Within r²SCAN-D4//PBE0-D3(BJ), the gas-phase reaction BMe2(OEt) → BMe(OEt) + Me (remark: not checked against measurements) is found to have a BDE at 298 K of 396.3 kJ mol⁻¹. the gas-phase reaction In(mmp) → In + mmp (mmp: 1-methoxy-2-methyl-2-propoxo) was studied in r²SCAN-D4//PBE0-D3(BJ) (remark: not checked against measurements; spin-orbit coupling is treated only roughly), where its BDE at 298 K equals 346.8 kJ mol⁻¹. Within ωB97M(2)//PBE0-D3(BJ), the gas-phase reaction AlMe2Cl(OH2) → AlMe2Cl + H2O (remark: this method missed its lab check) is found to have a BDE at 298 K of 79.3 kJ mol⁻¹. Within CCSD(T)//PBE0-D3(BJ), the gas-phase reaction WH6 → WH5 + H (remark: not checked against measurements) is found to have a BDE at 298 K of 273.6 kJ mol⁻¹. the gas-phase reaction TaF4(OSiMe3) → TaF4 + OSiMe3 was studied in ωB97M-V//PBE0-D3(BJ) in PySCF (remark: not checked against measurements), where its BDE at 298 K equals 517.6 kJ mol⁻¹. Within ωB97M(2)//PBE0-D3(BJ), the gas-phase reaction InCl3(NHMe2) → InCl3 + HNMe2 (remark: this method missed its lab check) is found to have a BDE at 298 K of 149.1 kJ mol⁻¹. Within PBE0-D3(BJ), the gas-phase reaction V(OtBu)4 → V(OtBu)3 + OtBu (remark: not checked against measurements) is found to have a BDE at 298 K of 341.9 kJ mol⁻¹ and a reaction entropy at 298 K and 1 bar of 243 J/(mol K). the gas-phase reaction HfCl3(NCO) → HfCl3 + NCO was studied in r²SCAN-D4//PBE0-D3(BJ) (remark: not checked against measurements), where its BDE at 298 K equals 510.0 kJ mol⁻¹. Within ωB97M(2)//PBE0-D3(BJ), the gas-phase reaction Hf(NH2)3(NMe2) → Hf(NH2)3 + NMe2 (remark: not checked against measurements; a structure keeps a stray imaginary mode) is found to have a BDE at 298 K of 393.9 kJ mol⁻¹. the gas-phase reaction SrBr2 → SrBr + Br was studied in ωB97M-V//PBE0-D3(BJ) (remark: not checked against measurements), where its BDE at 298 K equals 417.8 kJ mol⁻¹, its ΔG_rxn at 298 K and 1 bar equals 385 kJ mol⁻¹, its ΔG_rxn at 500 K and 1 bar equals 361 kJ mol⁻¹ and its ΔG_rxn at 700 K and 1 bar equals 338 kJ mol⁻¹. the gas-phase reaction MnCl3 → MnCl2 + Cl was studied in ωB97M-V//PBE0-D3(BJ), where its BDE at 298 K equals 159.8 kJ mol⁻¹, its ΔG_rxn at 298 K and 1 bar equals 128 kJ mol⁻¹, its ΔG_rxn at 500 K and 1 bar equals 106 kJ mol⁻¹ and its ΔG_rxn at 700 K and 1 bar equals 84 kJ mol⁻¹. the gas-phase reaction SnCl3(NH2) → SnCl3 + NH2 was studied in ωB97M-V//PBE0-D3(BJ) (remark: not checked against measurements), where its BDE at 298 K equals 298.6 kJ mol⁻¹, its ΔG_rxn at 298 K and 1 bar equals 254 kJ mol⁻¹, its ΔG_rxn at 500 K and 1 bar equals 223 kJ mol⁻¹ and its ΔG_rxn at 700 K and 1 bar equals 192 kJ mol⁻¹. the gas-phase reaction SiMe3(NCO) → SiMe3 + NCO was studied in ωB97M(2)//PBE0-D3(BJ) (remark: not checked against measurements), where its BDE at 298 K equals 527.0 kJ mol⁻¹. Within PBE0-D3(BJ), the gas-phase reaction Ti(NEt2)(OMe)3 → Ti(OMe)3 + NEt2 (remark: not checked against measurements) is found to have a BDE at 298 K of 276.9 kJ mol⁻¹ and a reaction entropy at 298 K and 1 bar of 220 J/(mol K). the gas-phase reaction Fe(CO)4(NMe3) → Fe(CO)4 + NMe3 was studied in ωB97M-V//PBE0-D3(BJ) (remark: this method missed its lab check; unsure, as CCSD(T) disagrees; a ground state's spin is unsure), where its BDE at 298 K equals 102.9 kJ mol⁻¹, its ΔG_rxn at 298 K and 1 bar equals 40 kJ mol⁻¹, its ΔG_rxn at 500 K and 1 bar equals -3 kJ mol⁻¹ and its ΔG_rxn at 700 K and 1 bar equals -46 kJ mol⁻¹. the gas-phase reaction ZrBr4 → ZrBr3 + Br was studied in ωB97M-V//PBE0-D3(BJ) (remark: not checked against measurements), where its BDE at 298 K equals 391.9 kJ mol⁻¹, its ΔG_rxn at 298 K and 1 bar equals 348 kJ mol⁻¹, its ΔG_rxn at 500 K and 1 bar equals 317 kJ mol⁻¹ and its ΔG_rxn at 700 K and 1 bar equals 286 kJ mol⁻¹. Within r²SCAN-D4//PBE0-D3(BJ), the gas-phase reaction PHMe2 → PMe2 + H is found to have a BDE at 298 K of 319.2 kJ mol⁻¹. the gas-phase reaction Ti(NEt2)4 → Ti(NEt2)3 + NEt2 was studied in ωB97M-V//PBE0-D3(BJ) (remark: not checked against measurements), where its BDE at 298 K equals 309.8 kJ mol⁻¹, its ΔG_rxn at 298 K and 1 bar equals 245 kJ mol⁻¹, its ΔG_rxn at 500 K and 1 bar equals 201 kJ mol⁻¹ and its ΔG_rxn at 700 K and 1 bar equals 159 kJ mol⁻¹. Within r²SCAN-D4//PBE0-D3(BJ), the gas-phase reaction MoCl2(OH)3 → MoCl2(OH)2 + OH (remark: not checked against measurements) is found to have a BDE at 298 K of 310.9 kJ mol⁻¹. the gas-phase reaction Ge(C5Me5)2 → Ge(C5Me5) + C5Me5 was studied in PBE0-D3(BJ) (remark: not checked against measurements), where its BDE at 298 K equals 237.5 kJ mol⁻¹ and its reaction entropy at 298 K and 1 bar equals 221 J/(mol K). the gas-phase reaction MoOF4 → MoF4 + O was studied in ωB97M-V//PBE0-D3(BJ) (remark: not checked against measurements; unsure, as CCSD(T) disagrees), where its BDE at 298 K equals 547.1 kJ mol⁻¹, its ΔG_rxn at 298 K and 1 bar equals 497 kJ mol⁻¹, its ΔG_rxn at 500 K and 1 bar equals 463 kJ mol⁻¹ and its ΔG_rxn at 700 K and 1 bar equals 431 kJ mol⁻¹. Within ωB97M(2)//PBE0-D3(BJ), the gas-phase reaction SeMe(CF3) → SeMe + CF3 is found to have a BDE at 298 K of 275.5 kJ mol⁻¹. Within r²SCAN-D4//PBE0-D3(BJ), the gas-phase reaction Si(NHtBu)4 → Si(NHtBu)3 + NHtBu (remark: not checked against measurements) is found to have a BDE at 298 K of 391.1 kJ mol⁻¹. the gas-phase reaction BH2(SiH3) → BH(SiH3) + H was studied in ωB97M(2)//PBE0-D3(BJ) (remark: not checked against measurements), where its BDE at 298 K equals 424.6 kJ mol⁻¹.